crystal, symmetry, case, method, remark, result
monoclinic HfO2, -, "point defect Rh_Hf, spin-polarized, total moment 1 μB at charge state -4 and 0 μB at charge state -5", r²SCAN, one charge is never the lowest (negative U), mass-weighted displacement ΔQ between the charge states (-4/-5) 4.92 amu^½ Å; largest displacement of an atom between the charge states (-4/-5) 0.37 Å
ZnGaInO4, #10, "point defect F_i, cation-ordered cell, M = 3 μB at charge +2, M = 2 μB at charge +1, metastable structure in charge state +1", r²SCAN, the same atoms are lower as another defect; one charge would lose its carrier to a band; depends on the cell's size, mass-weighted displacement ΔQ between the charge states (+2/+1) 0.78 amu^½ Å; largest displacement of an atom between the charge states (+2/+1) 0.04 Å
diamond cubic Si, -, "point defect Mn_Si, spin-polarized, total moment 2 μB at charge state +1 and 3 μB at charge state 0", r²SCAN, may be a broken-symmetry spin state, mass-weighted displacement ΔQ between the charge states (+1/0) 1.39 amu^½ Å; largest displacement of an atom between the charge states (+1/0) 0.08 Å
monoclinic Ga2O3, -, "point defect Li_Ga, Ga site, CN = 4 (O), d_avg = 1.84 Å, M = 3 μB (q = +1), 2 μB (q = 0), metastable at q = 0", r²SCAN, the spin is unsure, mass-weighted displacement ΔQ between the charge states (+1/0) 1.95 amu^½ Å; largest displacement of an atom between the charge states (+1/0) 0.13 Å
low quartz (SiO2), -, "point defect Os_Si, spin-polarized, total moment 2 μB at charge state -2 and 3 μB at charge state -3", r²SCAN, an unsure charge correction, mass-weighted displacement ΔQ between the charge states (-2/-3) 4.08 amu^½ Å; largest displacement of an atom between the charge states (-2/-3) 0.35 Å
vacant O site near the boundary between non-crystalline Al2O3 and non-crystalline SiO2, -, "site in the amorphous Al2O3 film, 1.2 Å off interface 2, CN = 2 (Al)", HSE06, one site in one model; includes a wider rearrangement of the stack; not converged with the cell's size; a lower structure may be missing; this method missed its lab check; includes rebonding, mass-weighted displacement ΔQ between the charge states (+2/0) 21.7 amu^½ Å
H atom in an interstitial position near the boundary between monoclinic ZrO2(001) and amorphous SiO2, -, "within amorphous SiO2, 0.9 Å off interface 1, attached to 1 O in charge state q = +1, to 1 Si in charge state q = -1", HSE06, one site in one model; includes a wider rearrangement of the stack; its depth differs with its charge; this method missed its lab check; includes rebonding, mass-weighted displacement ΔQ between the charge states (+1/-1) 18.9 amu^½ Å
wurtzite GaN, -, "point defect Ir_Ga, spin-polarized, total moment 2 μB at charge state 0 and 3 μB at charge state -1", HISS, -, mass-weighted displacement ΔQ between the charge states (0/-1) 2.17 amu^½ Å; largest displacement of an atom between the charge states (0/-1) 0.23 Å